[PET-OMat-S+D3(BJ) (machine-learned potential)] Fe3GaSn2 (#191), neutral Ga-site vacancy, pure-element reservoirs, 36-atom supercell: formation energy E_f = 2.9 eV
[AM05] Mg9LaY2 (#166), Ba substitutional on La, 1 in every 4 substituted: mean density of states in a window of roughly ±0.4 eV centred on EF = 0.895 states/eV per atom
[r²SCAN+D3(BJ)] Sb2OSSe (#12), 2D sheet, 1-layer slab: energy of cleavage = 0.4 J/m²
[r²SCAN+rVV10] AgNiSO4F (#2), neutral O-site vacancy (site 2 of 4), 32-atom supercell: total magnetization of the cell = 0.000 μ_B, highest spin magnetic moment among all atomic sites = 1.719 μ_B
[DFT-r2SCAN] CdHg2Zn2Te5 (#5), (100)-oriented surface, 10.0 Å slab: conduction band minimum below the vacuum level = 4.0 eV
[PET-MAD-S 1.6 (machine-learned potential)] V5Ir (Cmmm): cell volume per atom = 13 Å³ per atom
[PET-MAD-S 1.6 (machine-learned potential)] Ga2Al3As4Sb (Imm2), (010) surface, 4.1 Å film: surface energy per unit area = 0.6 J/m²
[DFT-r2SCAN] TaCoNiSi3 (#160), As substitutional on Si (next to 3 Co and 1 Ni), 1 in every 12 substituted: mean density of states in a window of roughly ±0.4 eV centred on EF = 0.333 states/eV per atom